GaAl4P2As3 (R3m); HSE06; calculated smallest direct gap 2.518 eV
C2H6Cl5TaTe (Cmc21), at 3 GPa; r2SCAN+D3(BJ); calculated smallest direct gap 1.891 eV